Calculated properties

r2SCAN+D4 gives titanium(II) bromide in #164 a mean atomic volume of 26.6 Å^3/atom.